{"formula": "In2O3 etching by aqueous HF2⁻ plus NH4⁺ (cluster In(OH)2(H2O)-OIn(OH)2(H2O), In-O bond broken)", "case": "1 M pre-complexed etchant, +3 explicit H2O, new metal-ligand bond forms first", "xc": "ωB97M-V/SMD//B3LYP-D4", "remark": "this method missed its lab check; includes the metal's uptake of water; the metal may hold too few waters; forms with a further bridge, which can be much lower, were left out", "electronic energy of the reactant complex relative to the separated reactants [kJ/mol]": -159.3, "electronic energy of the first intermediate relative to the separated reactants (with the bond whole and a new group other than water on the metal) [kJ/mol]": -165.6, "electronic energy of the second transition state relative to the separated reactants (In-F forms) [kJ/mol]": -143.6, "electronic energy of the second intermediate relative to the separated reactants (with the bond whole and a new group other than water on the metal) [kJ/mol]": -166.5, "electronic energy of the third transition state relative to the separated reactants (In-O breaks) [kJ/mol]": -134.5}
{"formula": "acetolysis of the Si-N bond of the silicon nitride cluster model SiF3-N(SiH3)2 by acetic acid in aqueous solution", "case": "associative pathway, 3 additional explicit waters, etchant concentration 1 mol/L", "xc": "ωB97M-V/SMD//B3LYP-D4", "remark": "this method missed its lab check", "electronic energy of the reactant complex relative to the separated reactants [kJ/mol]": -29.1, "electronic energy of the first intermediate relative to the separated reactants (adduct) [kJ/mol]": -52.4, "electronic energy of the second transition state relative to the separated reactants (H transfer) [kJ/mol]": -51.5, "electronic energy of the second intermediate relative to the separated reactants (adduct) [kJ/mol]": -58.6, "electronic energy of the third transition state relative to the separated reactants (2 H transfers) [kJ/mol]": -13.4, "electronic energy of the third intermediate relative to the separated reactants (adduct) [kJ/mol]": -56.2}